Calculated properties

| Formula | Symmetry | System | Functional | Remark | Result |
|---|---|---|---|---|---|
| α-cristobalite SiO2(101) with 4.9 single silanols per nm² | - | band of the bend of OH bonded to Si (mixed with the Si-O stretch of OH bonded to Si; the higher in wavenumber of 2 such; one mode per cell) at the reacting site after the step O-HfI3* + H2S → O-HfI2(SH)* + HI (earlier: HfI4 binds at O-H and loses I as HI), 1.6 nm² cell | rev-vdW-DF2 | not checked against measurements; the product may have lower forms | IR intensity per cell from the dynamic dipole normal to the surface 240 km/mol |
| 4H-SiC | P63mc | Be on Si's site next to interstitial O, 4H polytype, charge -1, spin 1/2, on the quasi-cubic site of Si, about Cs symmetry, nucleus: C with 1 O at 1.36 Å and 2 Si at 1.81 Å, with the most spin | PBEsol on HSE06 geometries | - | A_iso(¹³C) 52.7 MHz; ¹³C anisotropic hyperfine parameter b (A∥ = a + 2b) 59.5 MHz; Voronoi spin population of the atom 0.599 electrons |
| gas-phase dissociative electron attachment e⁻ + GaCl2(hfac) → GaCl(hfac)⁻ + Cl | - | hfac: hexafluoroacetylacetonato | PBE0-D3(BJ)//ωB97X-D3(BJ) | not checked against measurements | 0 K thermochemical threshold energy 1.27 eV |
| CdF₂(111) facet | - | reaction CdH* + F* → Cd vacancy + CdHF(g) at a top Cd atom (originally bonded to 7 F), cell area 1.50 nm² | ωB97M-V//r2SCAN+rVV10 | not checked against measurements; a state may be metastable | desorption energy of the etching product 3.17 eV |
| clean (0001) surface of β-Si₃N₄ | - | C atom (in C2F3; bonded to 2 F and C, and to Si of the surface) of reacted hexafluorobutadiene (split into C2F3 (on N and Si), C2F2 (on N and Si) and F (on Si)), coverage = 0.67/nm2 | r2SCAN ΔSCF on r2SCAN+rVV10 geometries | not checked against measurements; the surface is metastable, as it has a lower form; other products may be lower | initial-state contribution to the C 1s core-level shift relative to C bonded to 2 F and C in gas-phase C₄F₆ -0.25 eV |
| wurtzite GaN with Sr on 25% of the cation sites and Ti on 25% of the cation sites | - | stress-free, one quasi-random Ga24Sr12Ti12N48 cell, single domain | LDA | not checked against measurements | piezoelectric stress constant e33 1.33 C/m2; piezoelectric stress constant e31 -0.36 C/m2; piezoelectric stress constant e15 -0.30 C/m2; e31,f -1.05 C/m2 |
| the aqueous cleavage of the Ti-O bond of Ti(OH)3-OSi(OH)3 (a cluster model of a silicate of Ti) by H2O2 (keeping its O-O bond) | - | 3 further explicit waters, etchant at 1 mol/L, a path on which the metal first binds the new group | ωB97M-V/SMD//B3LYP-D4 | this method missed its lab check; includes the metal's uptake of water; the metal may hold too few waters; forms with a further bridge, which can be much lower, were left out | electronic energy of the Ti–O bond-forming first transition state with respect to the separated reactants -60.7 kJ mol⁻¹; electronic energy change from the separated reactants to the first intermediate (metal bearing a new group other than water, bond still intact) -70.5 kJ mol⁻¹; second-step (H transfer) transition-state electronic energy relative to the reactants at infinite separation -47.1 kJ mol⁻¹; electronic energy, with respect to the isolated reactants, of the second intermediate with the bond unbroken and a new group other than H2O bound to the metal centre -87.1 kJ mol⁻¹; electronic energy of TS3 (H transfer) relative to the separated reactants -68.8 kJ mol⁻¹ |
| cubic BN | - | missing N atom adjacent to O replacing N (V_N–O_N), Q = +1, S = 1/2, point group ~Cs | DD-PBE0 on HSE06 geometries | this charge is never the stable one | total net spin on boron atoms 0.82 electrons; total net spin on nitrogen atoms 0.14 electrons; total net spin on oxygen atoms 0.03 electrons |
| amorphous In-Ga-Zn oxide (In:Ga:Zn = 2:1:2) | - | O atom (bonded to 3 In and 1 Zn; 2.78 Å from the defect) at an O vacancy holding one H (charge +1; as H on metal; the missing O was bonded to 2 Ga and 1 Zn; nearest metals Ga at 1.7 Å, Zn at 2.1 Å, Ga at 2.8 Å, Zn at 2.9 Å and In at 3.4 Å) | HSE06 on r2SCAN geometries | such values missed their lab check; a learned potential made the glass; includes a lasting rearrangement of the glass; the sign means little, as η is near 1 | oxygen-17 quadrupolar coupling C_Q 2.05 MHz |
| GaN | - | interstitial Ir (Irᵢ), Q = 0, S = 1/2, point group ~Cs | PBEsol on HSE06 geometries | - | total net spin on gallium atoms 0.06 electrons; total net spin on iridium atoms 0.43 electrons; total net spin on nitrogen atoms 0.51 electrons |
| clean m-HfO₂(1̄11) | - | recoil ejection of Hf from the surface, kick 25° from the outward normal at a random open azimuth to the Hf atom with 6 Hf-O bonds to the surface, 0.91 Å below the highest atom, 1.31 nm² cell at 0 K, single trajectory after a 28.91 eV recoil | r2SCAN molecular dynamics | may be off, as the trajectory didn't conserve energy well | potential energy gained by the system at time 11.1 fs 2.35 eV; potential energy gained by the system at time 21.53 fs 5.48 eV; potential energy gained by the system at time 32.93 fs 7.35 eV; potential energy gained by the system at time 44.68 fs 8.74 eV; potential energy gained by the system at time 59.83 fs 10.66 eV; potential energy gained by the system at time 74.12 fs 13.12 eV |
| cubic AuAl₂ | Fm3̄m, #225 | Fe replacing Au (Fe_Au) | RPBE on r2SCAN geometries | not checked against measurements | solution energy of Fe relative to bulk Fe and bulk Au 1.05 eV |
| third transition state in the aqueous cleavage of the Si-N bond of Si(OSiH3)2(NH2)-NHSiH3 (a cluster model of silicon oxynitride) by H2F3⁻ | - | 3 further explicit waters, etchant at 1 mol/L, associative path; at this point: Si-F forms | B3LYP-D4/C-PCM | - | Si–N distance to the leaving group 1.899 Å; imaginary frequency (absolute value) 66 cm^-1; forming Si–F bond distance 2.871 Å; angle between the forming bond and the leaving-group bond 65 deg |
| gaseous IrCp(CO)(NMe3) | - | name: carbonyl(cyclopentadienyl)(trimethylamine)iridium | binary-encounter-Bethe (BEB) theory on G0W0 levels//ωB97X-D3(BJ) | not checked against measurements | Maxwellian EII rate coefficient at kT_e = 2 eV 3.2e-15 m³/s; Maxwellian EII rate coefficient at kT_e = 3 eV 1.5e-14 m³/s; Maxwellian EII rate coefficient at kT_e = 5 eV 6.9e-14 m³/s; Maxwellian EII rate coefficient at kT_e = 10 eV 2.9e-13 m³/s |
| a-InGaZnO₄ | - | O atom (neighbours Ga at 1.94 Å (which has 3 O), Zn at 1.97 Å (4 O), In at 2.12 Å (5 O), Zn at 2.14 Å (4 O); 3.43 Å from the defect) at an O vacancy holding one H (charge 0; as H on metal; the missing O was bonded to 1 Ga and 2 Zn; nearest metals Ga at 1.9 Å, Zn at 1.9 Å, Zn at 2.2 Å, Zn at 3.4 Å and Ga at 3.8 Å) | LAK on r2SCAN geometries | not checked against measurements; a learned potential made the glass; it may ionize in a larger cell; this form is never the stable one in HSE06 | ¹⁷O isotropic hyperfine coupling constant -116 MHz; smallest-magnitude principal component of the oxygen-17 hyperfine interaction -105 MHz; intermediate-magnitude principal value of the ¹⁷O hyperfine tensor -105 MHz; principal ¹⁷O hyperfine coupling constant of largest magnitude -138 MHz |
| AlN | - | missing Al atom adjacent to Mg replacing Al (V_Al–Mg_Al), charge 0, spin 1, about Cs symmetry, nucleus: N with 3 Al at 1.88 to 1.90 Å, 3.56 Å from the atom with the most spin, mean of 2 alike | r2SCAN on HSE06 geometries | the ground state is unsure; may be spin-contaminated | CQ(¹⁴N) 5.66 MHz; Voronoi spin population of the atom 0.820 electrons |
| Ge | - | substitutional vanadium dopant, defect charge -1, spin magnetic moment 2 μB | HSE06 (partly with r2SCAN force constants) + T-matrix | not checked against measurements; leaves out scattering by the defect's spin or reorientation; from a small supercell, whose images affect the defect strongly | lowest frequency of resonant phonon scattering, identified from phase shifts, sharp or broad 2.3 THz |
| Si | - | substitutional Pt dopant adjacent to a substitutional Bi dopant (Pt_Si–Bi_Si), charge 0, spin 1/2, about Cs symmetry, nucleus: Si with 3 Si at 2.34 Å and 1 Bi at 2.62 Å, 4.34 Å from the atom with the most spin, mean of 2 alike | HSE06 | the ground state is unsure | Voronoi spin population of the atom 0.038 electrons; s-orbital spin population in the atom's PAW sphere 0.001 electrons; net p-electron spin within the atom's projector augmented-wave sphere 0.012 electrons; d-projected spin magnetization within the atom's PAW sphere 0.001 electrons |
| reaction AlH2(EtCp)* → AlH2* + (EtCp)* on Al-terminated NiAl(100) | - | - | harmonic transition-state theory on optB88-vdW//rev-vdW-DF2 | the same calculation in rev-vdW-DF2 missed its lab check on barriers; the barrier may be far too high, as the top wasn't joined to the reactant; no saddle, as the path falls straight to the products | log10 of the reverse reaction rate per site in s⁻¹ at unit coverages and 300 °C 4.6; log10 γ at 300 °C, γ = reaction probability per gas-surface collision 0.0 |
| fluorosilicate glass (SiOF) with 7% F (modelled as Si36F8O68) | - | reaction Si-O + HBr → Si-Br + H-O of one molecule with one Si-O bond, at one 1.62 Å bond picked as typical, with the attacked Si bonded to 4 O, and the leaving O to 2 Si at an angle of 142° to the bond | r2SCAN on r2SCAN+rVV10 geometries | not checked against measurements; the glass is a bond-switching model | energy of the pre-reaction complex relative to the gas-phase molecule and the bare glass -0.15 eV |
| gallium zinc oxide (amorphous, 2 Ga per 1 Zn) | - | Ga atom (bonded to 4 O at 1.82 to 1.86 Å) (the highest in coupling of 4 such), no defects, quench #8 | LAK on r2SCAN geometries | such values missed their lab check; a learned potential made the glass | gallium-71 quadrupolar coupling C_Q 16.8 MHz |
| CHCHCCHCH* → CHCHCCHC* + H* on Al/Cu-terminated η2-CuAl(001) (axes b < c < a) | - | - | rev-vdW-DF2 | not checked against measurements | ΔE_rxn (species adsorbed separately) 1.06 eV |
| thermal ALD of MoSi2 on Si-terminated hexagonal MoSi2(10-11) from MoO2Br2, then Si3H8 | - | doses: 10 Pa for 2 s then 100 Pa for 10 s, with 5 s purges | a mean-field microkinetic model on optB88-vdW//rev-vdW-DF2 (worse than guessing on published processes) | this model missed its lab check; some by-products' volatility is assumed; saturation is unsure, as dense layers rebuild the surface; no growth of MoSi2, with solid SiO2 favoured; that may be false, as this functional puts deposition too far uphill | net growth per cycle (GPC) of Mo at 100 °C 0.00 atoms/nm²; net growth per cycle (GPC) of Si at 100 °C 0.00 atoms/nm²; net growth per cycle (GPC) of Mo at 200 °C 0.0050 atoms/nm²; net growth per cycle (GPC) of Si at 200 °C 0.010 atoms/nm²; net growth per cycle (GPC) of Mo at 300 °C 0.00 atoms/nm²; net growth per cycle (GPC) of Si at 300 °C 0.00 atoms/nm² |
| rhombohedral LaAlO3 | R-3c | Pt on La's site | r2SCAN with HSE06 band edges | spin-orbit coupling matters here, and is left out; less sure for a partly filled d or f shell; r2SCAN misplaces the host's 4f levels; the host's gap may be too narrow | charge-state transition level (3+/+) referenced to the VBM 0.71 eV; charge-state transition level (3+/+) under the CBM 4.61 eV; charge-state transition level (+/0) referenced to the VBM 1.47 eV; charge-state transition level (+/0) under the CBM 3.85 eV; charge-state transition level (0/-) referenced to the VBM 2.62 eV; charge-state transition level (0/-) under the CBM 2.70 eV |